Simulation summary

InGaZnO4 in a low-density amorphous state at 5.24 g/cm³, In atom (bonded to 4 O and 1 H; to 5 O without the defect; 1.83 Å from the defect) at an O vacancy holding one H (charge +1; as H on metal; the missing O was bonded to 2 In and 2 Zn; nearest metals Zn at 1.7 Å, In at 2.3 Å, Zn at 2.4 Å, In at 2.8 Å and Zn at 4.3 Å) | LAK on r2SCAN geometries (remark: such values missed their lab check, which had only other elements; a learned potential made the glass; includes a lasting rearrangement of the glass) | ¹¹⁵In nuclear quadrupole coupling constant (C_Q) -164 MHz
a-InGaZnO (In:Ga:Zn = 3:1:2), In atom (bonded to 5 O at 2.00 to 2.33 Å), defect-free, melt-quenched sample 7 | HSE06 on r2SCAN geometries (remark: such values missed their lab check, which had only other elements; a learned potential made the glass) | ¹¹⁵In nuclear quadrupole coupling constant (C_Q) -329 MHz
amorphous In-Ga-Zn oxide (In:Ga:Zn = 2:2:1), In atom (bonded to 6 O; 3.49 Å from the defect) at interstitial H (charge +1; as a hydroxyl; nearest metals In at 2.3 Å, Ga at 2.6 Å, In at 2.6 Å, In at 2.7 Å and Ga at 2.9 Å) | HSE06 on r2SCAN geometries (remark: such values missed their lab check, which had only other elements; a learned potential made the glass) | ¹¹⁵In nuclear quadrupole coupling constant (C_Q) 144 MHz
amorphous In-Ga-Zn oxide (In:Ga:Zn = 3:1:1), In atom (bonded to 6 O; 3.38 Å from the defect) at an O vacancy holding two H (charge 0; as two H on metals; the missing O was bonded to 1 In and 3 Zn; nearest metals Zn at 1.9 Å, Zn at 2.1 Å, In at 2.1 Å, Zn at 2.8 Å and Zn at 3.3 Å) | r2SCAN (remark: such values missed their lab check, which had only other elements; a learned potential made the glass) | ¹¹⁵In nuclear quadrupole coupling constant (C_Q) 173 MHz | ηQ 0.52
a-InGaZnO (In:Ga:Zn = 2:1:3), In atom (bonded to 6 O at 2.03 to 2.37 Å), defect-free, melt-quenched sample 2 | HSE06 on r2SCAN geometries (remark: such values missed their lab check, which had only other elements; a learned potential made the glass) | ¹¹⁵In nuclear quadrupole coupling constant (C_Q) -323 MHz
amorphous In-Ga oxide (In:Ga = 3:1), In atom (bonded to 5 O; 3.72 Å from the defect) at an O vacancy holding two H (charge +2; as one H on metal and a hydroxyl; the missing O was bonded to 3 In; nearest metals In at 1.8 Å, In at 2.2 Å, In at 2.3 Å, In at 3.7 Å and In at 3.7 Å) | r2SCAN (remark: such values missed their lab check, which had only other elements; a learned potential made the glass) | ¹¹⁵In nuclear quadrupole coupling constant (C_Q) 128 MHz | ηQ 0.46
a-InGaZnO (In:Ga:Zn = 2:1:1), In atom (bonded to 6 O at 2.07 to 2.41 Å), defect-free, melt-quenched sample 5 | LAK on r2SCAN geometries (remark: such values missed their lab check, which had only other elements; a learned potential made the glass) | ¹¹⁵In nuclear quadrupole coupling constant (C_Q) 278 MHz
amorphous indium zinc oxide with an atomic In:Zn ratio of 1:1, In atom (bonded to 5 O; 2.91 Å from the defect) at an O vacancy holding two H (charge 0; as two H on metals; the missing O was bonded to 3 In and 1 Zn; nearest metals Zn at 1.9 Å, In at 2.1 Å, In at 2.2 Å, In at 2.7 Å and Zn at 3.2 Å) | LAK on r2SCAN geometries (remark: such values missed their lab check, which had only other elements; a learned potential made the glass) | ¹¹⁵In nuclear quadrupole coupling constant (C_Q) 207 MHz